DFT results

Formula & Space group & Functional & Result \\
\hline
ZrAg2 & I4/mmm & r²SCAN & number of electrons in occupied 4d states per Zr atom 3.2; Zr 4d-band center vs. EF (occupied states) -2.25 eV; number of electrons in occupied 4d states per Ag atom 9.7; Ag 4d-band center vs. EF (occupied states) -5.60 eV \\
DyZn2 & Imma & r²SCAN & Im ε_inter at ħω = 0.5 eV 60; Im ε_inter at ħω = 0.75 eV 56; Im ε_inter at ħω = 1 eV 39; Im ε_inter at ħω = 1.25 eV 24; Im ε_inter at ħω = 1.5 eV 21; Im ε_inter at ħω = 2 eV 13 \\
Y2Ru3Al & R-3m & r²SCAN & small-sphere absorption in water over the 400–700 nm range 15 μm²/μm³; small-sphere absorption in water over the 700–1350 nm range 4.1 μm²/μm³ \\
Ba3CuFe2O9 & C2/m & r²SCAN+U & calculated band gap 0.0 eV \\